Computed values

[PET-OMat-S (machine-learned potential)] ZnZr3Ti2 in P4/mmm: min. optical phonon freq. at Γ (imag. as negative) = 78.91 cm⁻¹
[DFT-r2SCAN] rhombohedral Sr2AgO2I in R-3m: crystal density = 4.902 g/cm^3, average nearest-neighbor distance = 2.405 Å, lattice constant a = 4.081 Å, unit-cell parameter c = 31.14 Å, average I-site bond length (6 nearest neighbors) = 3.462 Å